First-principles data

Formula	Space group	System	expt.	Functional	E_form [eV per atom]
beryllium arsenide	Ia3̄	without spin polarization	-	r2SCAN+rVV10	-0.14
hafnium monoboride	R3̄m	-	HfB (phase not stated): formation enthalpy = -47 kcal/mol (298 K)	r²SCAN	-0.77
PrMg₂Au₄ intermetallic	I4/mmm	-	-	r²SCAN	-0.74
Ca3Bi2Sb	P63/mcm	-	-	r2SCAN+rVV10	-0.98
cubic ruthenium tetraoxide	-	-	RuO4 (phase not stated): formation enthalpy = -239.3 kJ/mol	r2SCAN+rVV10	-0.69
neptunium titanium oxide (NpTi₂O₆)	C2/m	-	-	HSE	-3.38
calcium copper antimonide (CaCuSb)	P6₃/mmc	-	-	r²SCAN	-0.79
Ti5VRh6	Immm	-	-	DFT-LDA	-0.73
Ca2GaSe4	P21/c	-	-	r2SCAN+rVV10	-1.50
Nb2PdBe3	P63/mmc	-	-	r²SCAN	-0.27
lanthanum zinc nickel oxide (La₂ZnNiO₆)	P2₁/c	-	-	r2SCAN+U	-2.55
F8 O40 S1 Ti8 Tl8 W7	C2	-	-	r2SCANh	-2.46
yttrium nickel arsenide (YNi₄As₂)	P4₂/mnm	-	-	DFT-LDA	-0.71
Cu₄Ga intermetallic	I4/m	-	-	r²SCAN	-0.08
P2 Sc3 Te1	P6₃/mmc	-	-	r²SCAN	-1.66
chromium tantalum selenide (CrTa₃Se₆)	P6₃22	-	-	r²SCAN	-0.93
calcium nickel antimonide (CaNi₃Sb₂)	C2/m	-	-	r²SCAN	-0.44
TaMn	Pm-3m	-	-	r²SCAN	-0.13
sodium manganese hafnium oxide (Na₃₂Mn₇HfO₃₂)	P1	-	-	r2SCAN+U	-1.81
perovskite TmVO₃	-	-	-	r²SCAN	-3.36
ErBi15Nb16O64	P1	-	-	r²SCAN	-2.37
lithium cadmium indium sulfide (LiCd₂InS₄)	Cm	-	-	r²SCAN	-0.95
strontium scandium ruthenium oxide (Sr₂ScRuO₆)	C2/m	-	-	r²SCAN	-2.77
LaPt3	Pm-3m	-	-	r²SCAN	-0.88